Calculated properties

At the r2SCAN meta-GGA level, an isolated Ga solute atom in TiMoN2 in Pmmn, no. 59 shows a ΔH_sol(Ga on N site) of 6.23 eV, an E_sol(Ga_N) at the solubility limit of 6.98 eV and a ΔV per Ga-for-N substitution of 12.6 Å³.
At the r2SCAN meta-GGA level, a dilute Ga solute in Ti5TaN6 in C2/m shows a ΔH_sol(Ga on N site) of 4.96 eV, an E_sol(Ga_N) at the solubility limit of 5.23 eV and a ΔV per Ga-for-N substitution of 12.7 Å³.